| formula | space group | case | method | remark | result |
|---|---|---|---|---|---|
| HfPd5In4 | P4/mmm | (110) surface, 9.4 Å film | HSE12s | - | calculated electronic band gap 0.0 eV |
| Cu<sub>3</sub>Pt<sub>2</sub> | C2/m | - | HSE06 | - | N(E) within ~0.4 eV of E<sub>F</sub> 0.335 states/eV per atom |
| Ni2AuSn4 | R-3m | - | r2SCAN+SOC | - | N(E) within ~0.4 eV of E<sub>F</sub> 0.356 states/eV per atom |
| CdMg<sub>2</sub>S<sub>2</sub>Se | Cmc2<sub>1</sub> | substitutional Au on the Mg site (Au<sub>Mg</sub>), 1-in-12 replacement | HSE06 | - | calculated widest DOS gap near the Fermi level E<sub>F</sub> 1.750 eV; calculated occupied-unoccupied gap 0.895 eV; total magnetic moment per cell 1 μB; maximum local spin moment 0.271 μB |
| Al<sub>2</sub>Te<sub>5</sub> | C2/m | two-dimensional crystal, 2-layer-thick film | r2SCAN+D3(BJ) | - | ionization potential (IP) 5.0 eV |
| orthorhombic ZnSiN<sub>2</sub> | - | substitutional Fe on the Si site (Fe<sub>Si</sub>), doped with 25% iron | HSE12 | - | calculated widest DOS gap near the Fermi level E<sub>F</sub> 2.192 eV; calculated occupied-unoccupied gap 0.000 eV; total magnetic moment per cell 4 μB; maximum local spin moment 3.676 μB |
| Cu<sub>3</sub>SbSe<sub>4</sub> | P-43m | neutral Cu vacancy (V<sub>Cu</sub>), supercell size: 32 atoms, reference: pure elements | PBEsol | - | formation energy 0.7 eV |
| In<sub>6</sub>TeS<sub>2</sub>Se<sub>3</sub> | Cm | two-dimensional crystal, 1L nanosheet | HISS | doubtful | ionization potential (IP) 6.5 eV |